Crystal; Symmetry; Case; Theory; Remark; Result
(101̄2) IrB₃ surface; No. 194; -; r2SCAN; -; work function 4.83 eV
LiSm2IrO6; P21/c; -; r2SCAN; -; energy of formation -2.57 eV/atom
Hf₆N; No. 162; -; PBEsol; -; "shear modulus 70 GPa; Young's modulus 178 GPa"
YbZn2; Imma; (011) surface; r2SCAN; on (011), next to Yb and Zn; energy of CH4's fragments side by side in r2SCAN 0.45 eV